{"compound": "RuTiS4", "space_group": "Cmmm", "system": "at 5 GPa", "method": "PBEsol", "cell length a [angstrom]": 7.731, "lattice parameter b [angstrom]": 7.780, "length of lattice vector c [angstrom]": 3.442, "density [g/cc]": 4.446, "average distance from each atom to its closest neighbor [angstrom]": 2.301, "distance from ruthenium to the closest atom in its first coordination shell [angstrom]": 2.282}
{"compound": "Ba3B2As4", "space_group": "P212121", "system": "at 2 GPa", "method": "revPBE+D3(BJ)", "theoretical lowest direct bandgap [eV]": 1.305}
{"compound": "monoclinic AlNbO4", "space_group": "C2/m", "system": "+0.5% uniaxial strain along [001]", "method": "PBEsol", "reciprocal of the direction-averaged inverse hole effective mass [m_0]": 2.834, "strain energy per atom [meV per atom]": 0.205, "tension-positive uniaxial stress [GPa]": 1.233}
{"compound": "NbWMo2S8", "space_group": "P-6m2", "system": "at 1 GPa", "method": "GFN1-xTB (tight binding)", "cell volume per atom [Å³/atom]": 16.9}
{"compound": "cubic PbZrO3", "space_group": "Pm-3m", "method": "mBJ", "theoretical lowest direct bandgap [eV]": 3.464}
{"compound": "α-Ta2C", "space_group": "P-3m1", "method": "PBEsol", "average DOS within approximately ±0.2 eV of the Fermi level [states/eV per atom]": 0.239, "average band velocity magnitude at EF [10⁵ m/s]": 3.995}
{"compound": "ordered GaP0.5As0.25Sb0.25", "space_group": "Amm2", "system": "+3% uniaxial strain along [100]", "method": "PBE", "strain energy per atom [meV per atom]": 6.319, "tension-positive uniaxial stress [GPa]": 2.742}
{"compound": "GeBi2S2Te2", "space_group": "R3m", "system": "at 1 GPa", "method": "rVV10", "cell volume per atom [Å³/atom]": 28.3}
{"compound": "trigonal tellurium", "space_group": "P3121", "method": "PET-OMat-S (machine-learned potential)", "remark": "doubtful: it relaxed to a cell whose proportions differ from the given one's by over 8%", "wavenumber of the lowest-lying optical phonon at the Brillouin zone centre (negative if imaginary) [cm^-1]": 78.48}
{"compound": "CdBeSeTe", "space_group": "Pmm2", "method": "PBE", "wavenumber of the lowest-lying optical phonon at the Brillouin zone centre (negative if imaginary) [cm^-1]": 65.57}
{"compound": "zinc-blende germanium carbide", "method": "PBE", "ΔEf [eV atom⁻¹]": 0.37}
{"compound": "ordered Si0.25Ge0.75C", "space_group": "P-43m", "method": "PBEsol", "εs": 10.9}